Simulation summary

## AlAg (P2/m), zinc substituting for silver (next to 10 Ag and 2 Al), site fraction 1/16
DFT (PBE) results
remark: doubtful
density of electronic states g(E) within roughly 0.4 eV on either side of the Fermi level: 0.285 states/eV per atom